Calculated properties

one hafnium atom on free-standing monolayer 1H-MoSe$_2$ with oxygen in place of one selenium of the upper face
functional: rev-vdW-DF2 on r2SCAN+rVV10 geometries
remark: the same calculation in r2SCAN+rVV10 missed its lab check; at its deepest site the atom has taken the place of one Mo, which it pushed off; a lower state that displaces an atom of the sheet isn't counted
E$_{bind}$ at the most favourable binding site, free-atom reference, positive when bound: 4.38 eV
energy of the lowest-energy site referenced to the adatom on the pristine sheet: -2.27 eV

CuAl$_2$ (copper dialuminide) [I4/mcm], C-F interstitial pair, θ phase, 96-site supercell, C–F distance 3.10 Å, no common host neighbours, C coordinated by 4 Al and F by 2 Al
functional: RPBE on rescaled r2SCAN geometries
remark: not checked against measurements; the interaction reaches far, so further shells and periodic images may matter
binding energy (positive for attraction): 0.210 eV

lone yttrium atom on a free-standing one-layer 1T-TiS$_2$ membrane with one missing S atom in the top face
functional: RPBE on r2SCAN+rVV10 geometries
remark: the same calculation in r2SCAN+rVV10 missed its lab check
E$_{bind}$ at the most favourable binding site, free-atom reference, positive when bound: 5.33 eV
energy at the penetration transition state, referenced to the free atom: -3.47 eV
energy of the lowest-energy site referenced to the adatom on the pristine sheet: 0.47 eV
energy at the top of the pass-through path measured from the adatom state on the pristine monolayer: 2.34 eV

one yttrium atom on an unsupported, defect-free monolayer of InSe
functional: RPBE on r2SCAN+rVV10 geometries
remark: the same calculation in r2SCAN+rVV10 missed its lab check; a lower state that displaces an atom of the sheet isn't counted
E$_{bind}$ at the most favourable binding site, free-atom reference, positive when bound: 3.03 eV